First-principles data

## the gas-phase ion-pair formation e⁻ + VF → V⁺ + F⁻ + e⁻
r²SCAN-D4//ωB97X-D3(BJ) results
remark: not checked against measurements
thermochemical threshold at 0 K: 9.32 eV

## dissociative electron ionisation of an isolated La(OH)3 molecule into La(OH)2⁺, neutral OH and 2 outgoing electrons
CCSD(T)//ωB97X-D3(BJ) results
remark: not checked against measurements
thermochemical threshold at 0 K: 10.18 eV

## clean (100) surface of silicon with p(2×2) ordering of buckled dimers, N atom (bonded to 2 C, and to Si of the surface) of intact adsorbed pyridine, adsorbed at a surface density of 0.85 × 10¹⁴ per cm²
r²SCAN ΔSCF on r²SCAN+rVV10 geometries results
remark: not checked against measurements; less sure, as electrons probably drifted into a level that the hole pulls down
core-level N 1s binding-energy shift (relative to N bonded to 2 C in gaseous pyridine): 0.82 eV
final-state (screening) part of the N 1s shift (relative to N bonded to 2 C in gaseous pyridine): -2.75 eV

## clean W(110), bis(ethylbenzene)molybdenum adsorbed on a full inhibitor layer of (dimethylamino)trimethylsilane (bound by SiMe3(NMe2) → SiC5H14N* + ½ H2; 2.0 per nm²), less one molecule per cell,, 1.48 nm² slab cell, gas phase at 10 Pa
transition-state theory on rev-vdW-DF2//r²SCAN+rVV10 results
remark: not checked against measurements; a structure isn't fully relaxed; with estimated vibrations
log10 θ_eq of the intact molecule at 250 °C, neglecting reactions: 0.0

## β-trisilicon tetranitride, vanadium-on-Si substitution, -1 charge state with 2 unpaired e⁻
HSE06 hybrid DFT results
remark: its small supercell probably lowers the symmetry
minimum vanadium–nitrogen separation r_min: 1.88 angstrom
k_stretch(V–N) for the nearest N: 15.9 eV/Å²
2nd to 3rd shortest V–N interatomic distance: 1.92 angstrom
k_stretch(V–N) for the 2nd–3rd closest N atoms to V: 13.3 eV/Å²
V–N distance (4th nearest N atom): 1.94 angstrom
bond-stretching force constant k between V and its 4th closest N atom: 12.0 eV/Å²

## Ni/Si-terminated NiSi(111) with one Si atom 0.3 Å below the surface replaced by Sn, indexed with b < a < c
rev-vdW-DF2 results
remark: this method missed its lab check on pure metals
substitutional defect formation energy with chemical potentials from solid α-Sn and solid Si: -0.22 eV
segregation energy relative to the equivalent site 4.9 Å below the surface (negative if this site is favored): -1.43 eV

## LuNiSn4 (#65), DFT-r2SCAN optimised structure, a_0 < c_0 < b_0
HSE06 + Boltzmann transport with a constant mean free path results
remark: the same calculation in r2SCAN missed its lab check; a component's sign depends on the scattering that is assumed; so anisotropic that a polycrystal's value can lie far from the mean
295 K ordinary Hall coeff. (low field, B along a, − for electrons, + for holes): 0.117 ×10⁻¹⁰ m³/C
low-field ordinary Hall constant at 295 K for a field applied along the b direction (positive if hole-like): -0.852 ×10⁻¹⁰ m³/C
ordinary Hall resistivity per unit field ρ_H/B at 295 K for weak B along c (negative for electron-like conduction): 5.26 ×10⁻¹⁰ m³/C
orientationally averaged weak-field ordinary Hall coefficient at 295 K: 1.51 ×10⁻¹⁰ m³/C

## the aqueous cleavage of the Si-N bond of SiF3-N(SiH3)2 (a cluster model of silicon nitride) by water (helped by ethylenediamine), 3 further explicit waters, etchant at 1 mol/L, associative path
ωB97M-V/SMD//B3LYP-D4 results
remark: this method missed its lab check; no saddle was found, so a constrained structure stands in for it
electronic energy of the Si–O bond-forming first transition state with respect to the separated reactants: -24.6 kJ mol⁻¹

## zinc-blende Si0.5Ge0.5, Pt_Si, ordered compound, not a random alloy, M_tot(q = -1) = 1 μB, M_tot(q = -2) = 0 μB
r2SCAN meta-GGA results
remark: the same atoms are lower as another defect; the spin is unsure; one charge would lose its carrier to a band; such values missed their lab check
relaxation energy in charge state -1, from the equilibrium geometry of charge state -2: 0.08 eV
Huang–Rhys factor in charge state -1, starting from the geometry of charge state -2: 7.0
energy of the effective phonon mode at charge -1, 1D configuration coordinate for the -1/-2 transition: 11 meV
relaxation energy in charge state -2, from the equilibrium geometry of charge state -1: 0.09 eV
Huang–Rhys factor in charge state -2, starting from the geometry of charge state -1: 9.5
energy of the effective phonon mode at charge -2, 1D configuration coordinate for the -1/-2 transition: 9 meV

## clean Si-Co-Si trilayer-terminated CoSi2(111), C atom (bonded to 2 H and C, and to Si of the surface; one of 2 alike) of intact adsorbed C2H4, adsorbed at a surface density of 0.91 × 10¹⁴ per cm²
r²SCAN ΔSCF on r²SCAN+rVV10 geometries results
remark: its lab check passed, but had no case like this
E_B(C 1s) (E_F = 0, calibrated to one experimental line): 283.47 eV

## gas-phase dissociation AlMe(OMe)2⁻ → Al(OMe)2⁻ + CH3
ωB97M-V//ωB97X-D3(BJ) results
remark: not checked against measurements; the ion is at best metastable
fragmentation energy at 0 K: 1.97 eV

## H-covered Si(001)-2×1, strained by +1.5% in its plane, reaction Sn (second layer) + Si (top layer) → Sn (top layer) + Si (second layer) (direct exchange between the top two layers; the two bonded atoms swap places directly, with no adatom or vacancy to help), surface supercell of 2.44 nm²
transition-state theory on RPBE//r²SCAN+rVV10 results
remark: not checked against measurements
log10 k (k in s⁻¹) at 400 °C: -3.8
log10 k (k in s⁻¹) at 600 °C: 0.3
log10 k (k in s⁻¹) at 800 °C: 3.0
log10 k (k in s⁻¹) at 1000 °C: 4.8